Calculations on K3Ni2ZnF9 (P63/mmc) with r2SCAN yield a magnetic moment of 0.27 μB per atom. Calculations on ScAl6GaN8 (P3m1) with PET-MAD-S 1.6 (machine-learned potential) yield a formation energy of -1.52 eV per atom. With r2SCAN, we obtain for Ba<sub>3</sub>Cd<sub>4</sub>Ge<sub>2</sub> (C2/m, #12) (constrained to the Ba<sub>3</sub>Zn<sub>4</sub>Ge<sub>2</sub> lattice) a mean distance to the nearest neighbour of 2.839 Å and a mean distance from the Cd site to its 3 nearest neighbours of 2.604 Å. With PET-OMat-S (machine-learned potential), we obtain for Mo<sub>3</sub>Mn<sub>5</sub> (P4/mmm, #123) a lowest optical phonon at the zone centre (negative if imaginary) of 73.39 cm⁻¹.